DFT results

Compound & Space group & Functional & Remark & Cd$_3$ZnTe$_4$–Mg$_3$ZnTe$_4$ mixing energy (Cm endmembers as reference) [meV/atom] \\
\hline
Mg2CdZnTe4 & Cm & r2SCAN & doubtful: it includes the strain energy of another functional's geometry & 0.996 \\